{"formula": "polar orthorhombic (Pca21) ZrO2 with Ti on 6.25% of the cation sites", "case": "film constrained in plane to the (001) net of the polar phase, biaxially strained by -2%, own lowest-energy orientation, alloy modeled by one Zr30Ti2O64 SQS", "xc": "LDA", "remark": "not checked against measurements", "shortest pseudocubic lattice parameter [Å]": 4.895, "intermediate pseudocubic lattice parameter [Å]": 5.097, "maximum pseudocubic lattice parameter [Å]": 5.217}
{"formula": "gas-phase dissociation BCl2(dmae) → BCl(dmae) + Cl", "case": "dmae: 2-dimethylaminoethoxo", "xc": "B2GP-PLYP-D3(BJ)//ωB97X-D3(BJ)", "remark": "not checked against measurements", "bond dissociation energy D_0 [eV]": 5.10}
{"formula": "otherwise adsorbate-free Si(001)(2×1)", "case": "band of the Si-H stretch of SiH bonded to Ge and two Si (one mode per cell) at the reacting site after the step SiH2* → SiH* + H* (bridging neighbouring atoms of two dimers in one row (Si and Ge)), cell covering 2.4 square nanometres", "xc": "r2SCAN+rVV10", "remark": "the product may have lower forms", "average length of the bonds undergoing the stretching vibration [Å]": 1.504, "bond-projected interatomic force constant in Cartesian coordinates [eV/Å²]": 15.3}
{"formula": "diffusion of the interstitial N along the Σ5 (210)[001] symmetric tilt grain boundary in L12 Al3Sc", "xc": "RPBE", "remark": "not checked against measurements", "E_seg relative to the same defect in bulk Al3Sc (negative = bound) [eV]": -0.70}
{"formula": "cubic Mo (molybdenum)", "sg": "Im-3m, cubic", "case": "Cl_i at the pure screw dislocation, b = (1/2)⟨111⟩,, 1/2⟨111⟩ dislocation, line along ⟨111⟩, one defect every 8.1 Å along the dislocation", "xc": "r2SCAN on PBEsol geometries", "remark": "this method missed its lab check in other metals", "segregation energy to the dislocation, sign chosen so that positive means attraction [eV]": 3.51}
{"formula": "amorphous Al2O3 with 7.2 OH per nm²", "case": "surface O atom (bonded to 2 H and Al; donating an H bond to O; level with the adsorbate-free surface's top heavy atom) beside reacted CF3COOH (split into C2F3O2 (on Al) and H (on O)), coverage 0.90 per nm²", "xc": "r2SCAN ΔSCF on r2SCAN+rVV10 geometries", "remark": "its lab check passed, but had no case like this; one small patch, and a learned potential made the glass; the surface is metastable, as it has a lower form; other products may be lower", "O 1s XPS peak position on a binding-energy scale zeroed at the adsorbate-free surface's vacuum level and calibrated with one measured line [eV]": 540.05, "O 1s binding energy shift relative to the substrate peak [eV]": 4.02, "initial-state contribution to the O 1s core-level shift relative to the substrate peak [eV]": 2.60, "screening component of the substrate-referenced oxygen 1s binding-energy shift [eV]": 1.42}
{"formula": "electron-induced heterolytic cleavage IrO2H → IrO2⁺ + H⁻ in the gas phase", "xc": "r2SCAN-D4//ωB97X-D3(BJ)", "remark": "not checked against measurements", "thermochemical reaction threshold ΔE(0 K) [eV]": 13.40}
{"formula": "α-cristobalite SiO2(101) with 4.9 single silanols per nm²", "case": "C atom (bonded to 3 H and N; one of 6 alike) of intact adsorbed Al(NMe2)3, coverage 0.61 per nm²", "xc": "r2SCAN ΔSCF on r2SCAN+rVV10 geometries", "remark": "its lab check passed, but had no case like this; at best metastable, as a reacted form is lower", "C 1s XPS peak position on a binding-energy scale zeroed at the adsorbate-free surface's vacuum level and calibrated with one measured line [eV]": 290.84}
{"formula": "dissociation of adsorbed SiN into adsorbed N and Si on the Si-terminated PtSi(011) surface (lattice parameters b < a < c)", "xc": "optB88-vdW//rev-vdW-DF2", "remark": "the same calculation in rev-vdW-DF2 missed its lab check; the surface itself rearranges", "forward barrier E_a,fwd, referenced to the adsorbed reactant [eV]": 1.25}
{"formula": "wurtzite-structure Al0.75Sc0.25N with 12.5% cation-site occupancy by germanium and 4.17% charge-compensating metal-site vacancies", "case": "zero stress, one Al28Sc12Ge6N48 SQS supercell, coherent switching path through the planar layered-hexagonal structure", "xc": "r2SCAN+rVV10", "remark": "not checked against measurements", "ΔE_sw (switching barrier) [meV per formula unit]": 154.7, "energy difference between the reversed and initial states at fixed dopant positions [meV per formula unit]": 8.9, "P_s along c (ΔP/2) [μC/cm²]": 112.8}
{"formula": "amorphous InGaZnO4 of low density (5.24 g/cm³)", "case": "O atom (bonded to 1 In and 2 Ga; 3.86 Å from the defect) at interstitial H (charge -1; as H on metal; nearest metals In at 1.8 Å, Zn at 2.0 Å, Zn at 2.4 Å, Zn at 2.5 Å and In at 3.2 Å)", "xc": "LAK on r2SCAN geometries", "remark": "such values missed their lab check; a learned potential made the glass; usually not the lowest form at this charge", "¹⁷O NMR quadrupolar coupling parameter C_Q [MHz]": 3.30}
{"formula": "gas-phase reaction TiCp2Me2 + H2O → TiCp2Me(OH) + CH4", "xc": "PBE0-D3(BJ)", "remark": "not checked against measurements", "reaction enthalpy at 298 K [kJ/mol]": -134.1, "entropy change of the reaction at 298 K and 1 bar [J/(mol K)]": -9}
{"formula": "the reaction CH2NH* → CH2* + NH* on Ru/Si-terminated CsCl-type RuSi(110)", "xc": "harmonic transition-state theory on optB88-vdW//rev-vdW-DF2", "remark": "the same calculation in rev-vdW-DF2 missed its lab check on barriers", "log10 k_fwd (s⁻¹) at 200 °C": -0.9, "log10 k_fwd (s⁻¹) at 300 °C": 1.7, "log10 k_fwd (s⁻¹) at 400 °C": 3.5, "log10 of the backward rate constant in site⁻¹ s⁻¹ at 300 °C and unit coverages": 0.9, "log10 of the reaction probability per incident gas molecule at 300 °C": -6.5}
{"formula": "free-standing HfO2 slab (parent phase: monoclinic P21/c, orientation: (-111), cation layers: 5)", "case": "with 5 adsorbed H2O per face in a 44 Å² surface unit cell", "xc": "one-shot HSE06 on r2SCAN+rVV10 orbitals and geometries", "remark": "not checked against measurements; some molecules are loosely bound and turn easily; sensitive to the arrangement of H; the k-mesh can miss a band edge", "electron affinity (EA) based on the bulk conduction band edge, averaged over the top and bottom surfaces [eV]": 1.53}
{"formula": "polar orthorhombic (Pca21) HfO2 with Y on 6.25% of the cation sites and compensating vacancies on 1.56% of the O sites", "case": "(111) film at -1% biaxial strain, one quasi-random Hf30Y2O63 cell, single domain, axis 1 the long one and 3 along the polarization as counted from fluorite", "xc": "r2SCAN+rVV10", "remark": "not checked against measurements", "d33,eff of a clamped film along the film normal [pm/V]": -2.29}
{"formula": "hexagonal TiB2 (titanium diboride)", "sg": "P6/mmm, hexagonal", "case": "nickel dopant on a boron site (NiB)", "xc": "r2SCAN", "QTAIM atomic charge q(Ni) [e]": -0.99, "Ni magnetic moment [Bohr magnetons]": 0.0, "relaxation volume ΔV_rel [Å3]": 8.7, "minimum Ni-B distance [Å]": 1.87, "minimum Ni-Ti distance [Å]": 2.42}
{"formula": "amorphous In-Ga-Zn oxide (In:Ga:Zn = 2:1:1)", "case": "In atom (bonded to 5 O; to 6 O without the defect; 2.29 Å from the defect) at an O vacancy (charge +2; the missing O was bonded to 2 In and 2 Zn; nearest metals Zn at 1.8 Å, Zn at 2.1 Å, In at 2.3 Å, In at 2.7 Å and Ga at 3.3 Å)", "xc": "LAK on r2SCAN geometries", "remark": "such values missed their lab check, which had only other elements; a learned potential made the glass; includes a lasting rearrangement of the glass", "C_Q(¹¹⁵In) [MHz]": 195}
{"formula": "dissociation step *Ni(CO)3 → *Ni(CO)2 + *CO on the (111) facet of NiSi terminated by both Ni and Si", "xc": "rev-vdW-DF2", "remark": "this method puts whole depositions too far uphill", "Δ_rE for separately adsorbed species [eV]": -0.38}
{"formula": "Hf0.5Zr0.5O2 in the monoclinic P21/c phase, Ga substituting on 6.25% of cation sites and F on 3.12% of anion sites", "case": "zero pressure, one Hf15Zr15Ga2O62F2 SQS", "xc": "r2SCAN", "orientationally averaged static dielectric constant, clamped cell": 18.4, "smallest principal static relative permittivity, strain-clamped": 15.4, "intermediate principal value of the clamped static dielectric tensor": 19.5, "largest principal low-frequency dielectric constant, clamped (fixed strain)": 20.4}
{"formula": "zinc blende gallium monoarsenide", "sg": "F-43m, cubic", "case": "chlorine dopant on an arsenic site (ClAs)", "xc": "r2SCAN", "nearest-neighbour distance d_NN of Cl (neighbour: Ga), charge +2 [Å]": 2.56, "Δr(Cl) from the lattice site, q = +2 [Å]": 0.17, "nearest-neighbour distance d_NN of Cl (neighbour: Ga), charge 0 [Å]": 2.43, "Δr(Cl) from the lattice site, q = 0 [Å]": 0.89}
{"formula": "tetragonal TiAl (titanium monoaluminide)", "sg": "P4/mmm, tetragonal", "case": "unsupported Ø 0.45 nm nanowire with [100] axial orientation, made, indices of the four-atom cell, 4 atoms per repeat, as Al2Ti2", "xc": "PBEsol on rescaled r2SCAN geometries", "remark": "this method missed its lab check on elements' work functions", "work function [eV]": 3.69}
{"formula": "orthorhombic Ni2Si (dinickel silicide)", "sg": "Pnma, orthorhombic", "case": "suspended (001)-oriented film, 0.7 nm in thickness,, 12 atomic layers thick, terminated on each side by Ni 0.64 Å above the next Si plane before relaxation, current in the [010] direction at 300 K", "xc": "r2SCAN", "remark": "not checked against measurements", "ballistic-limit G/W (chemical potential shift Δμ = -0.2 eV) [G₀/nm]": 5.89, "ballistic-limit G/W (chemical potential shift Δμ = -0.1 eV) [G₀/nm]": 5.48, "ballistic-limit G/W (chemical potential shift Δμ = +0.1 eV) [G₀/nm]": 6.00, "ballistic-limit G/W (chemical potential shift Δμ = +0.2 eV) [G₀/nm]": 6.92}
{"formula": "calcium- and germanium-codoped wurtzite AlN, with 8.33% and 8.33% of cation sites occupied, respectively", "case": "zero pressure, one Al40Ca4Ge4N48 SQS", "xc": "PBEsol", "c-axis longitudinal speed of sound under open-circuit conditions [km/s]": 9.76}
{"formula": "GaN(0001) with adsorbed H", "case": "reaction H* + H* → H2(g) (recombinative desorption) at two neighbouring top atoms (In-H and Ga-H), θ(H) = 3/4, in-plane cell area 1.05 nm²", "xc": "RPBE//r2SCAN+rVV10", "remark": "not checked against measurements", "energy of reaction to the separated products [eV]": 1.00, "E_rxn, adsorbed final state, no desorption [eV]": 1.06, "energy required to desorb the gaseous product [eV]": -0.06}